[HSE06 hybrid DFT] monoclinic titanium tin sulfide (TiSn4S6) in Cc: calculated lowest direct bandgap = 2.14 eV